DFT results

r2SCAN+rVV10 gives layered hexagonal ZnO alloyed with Li and In (16.7% and 16.7% of the cation sublattice, respectively), flat layers imposed (fully relaxed, single Zn$_{32}$Li$_{8}$In$_{8}$O$_{48}$ SQS) an effective coordination number of O of 4.4 and an average bond length of O of 2.043 Å.

r2SCAN+rVV10 predicts that Ca/Ta co-doped tetragonal ZrO$_{2}$ (P42/nmc) with 6.25% Ca and 12.5% Ta on the cation sites (fully relaxed, single Zr$_{26}$Ta$_{4}$Ca$_{2}$O$_{64}$ SQS) has an effective coordination number of O of 3.2 and an average bond length of O of 2.132 Å.

r2SCAN+rVV10 gives Ti-substituted Hf$_{0.5}$Zr$_{0.5}$O$_{2}$ with the tetragonal P42/nmc structure and an Ti cation fraction of 12.5% (coherent with the (111) plane of the polar phase at +2% biaxial strain, in its own most stable orientation, one SQS supercell (Hf$_{14}$Zr$_{14}$Ti$_{4}$O$_{64}$)) (remark: the tetragonal cell is distorted, and is tetragonal only on average) an effective coordination number of O of 3.0 and an average bond length of O of 2.092 Å.

r2SCAN+rVV10 gives the polar Pca2₁ phase of Hf$_{0.25}$Zr$_{0.75}$O$_{2}$ with 3.12 cat.% Ba and compensating vacancies on 1.56% of O sites (fully relaxed, single Zr$_{24}$Hf$_{7}$BaO$_{63}$ SQS) an effective coordination number of O of 3.3 and an average bond length of O of 2.140 Å.

r2SCAN+rVV10 gives Ca/Mo co-doped tetragonal ZrO$_{2}$ (P42/nmc) with 6.25% Ca and 6.25% Mo on the cation sites (fully relaxed, single Zr$_{28}$Ca$_{2}$Mo$_{2}$O$_{64}$ SQS) an effective coordination number of O of 3.1 and an average bond length of O of 2.112 Å.

r2SCAN+rVV10 predicts that orthorhombic antipolar ZrO$_{2}$ (space group No. 61, Pbca) containing magnesium on 6.25% and niobium on 12.5% of its cation sites (fully relaxed, single Zr$_{26}$Nb$_{4}$Mg$_{2}$O$_{64}$ SQS) has an effective coordination number of O of 3.4 and an average bond length of O of 2.127 Å.

r2SCAN+rVV10 predicts that yttrium- and fluorine-doped tetragonal Hf$_{0.5}$Zr$_{0.5}$O$_{2}$ (space group P42/nmc) with Y on 3.12% of the cation sites and F on 1.56% of the anion sites (fully relaxed, single Zr$_{16}$Hf$_{15}$YO$_{63}$F SQS) has an effective coordination number of O of 3.3, an average bond length of O of 2.148 Å, an effective coordination number of F of 3.3 and an average bond length of F of 2.257 Å.

r2SCAN+rVV10 gives monoclinic (P21/c) Hf0.5Zr0.5O2 with Sr on 3.12% of the cation sites, compensating vacancies on 1.56% of the O sites and uncompensated vacancies on 1.56% of the O sites (stress-free, one quasi-random Zr16Hf15SrO62 cell) an effective coordination number of O of 3.4 and an average bond length of O of 2.133 Å.

r2SCAN+rVV10 gives antipolar orthorhombic (Pbca) ZrO2 with Ta on 6.25% of the cation sites and N on 3.12% of the anion sites (stress-free, one quasi-random Zr30Ta2O62N2 cell) an effective coordination number of O of 3.4 and an average bond length of O of 2.143 Å.

r2SCAN+rVV10 predicts that the nonpolar orthorhombic Pbcn polymorph of HfO$_{2}$ at cation fractions of 9.38% Al and 9.38% V (fully relaxed, single Hf$_{26}$Al$_{3}$V$_{3}$O$_{64}$ SQS) has an effective coordination number of O of 2.7 and an average bond length of O of 2.015 Å.